According to GGA-PBEsol, NbCu in P63/mmc has a density of states N(E) averaged over approximately E_F ± 0.4 eV of 0.856 states/eV per atom.
According to r²SCAN, a neutral Co vacancy in Ti2IrCo in P4/mmm (32-atom cell) has a density of states N(E) averaged over approximately E_F ± 0.4 eV of 0.578 states/eV per atom, an electron spin polarization in an energy window around E_F of 5.44 %, a net spin magnetic moment per cell of 2.926 Bohr magnetons and a highest spin magnetic moment among all atomic sites of 1.661 Bohr magnetons.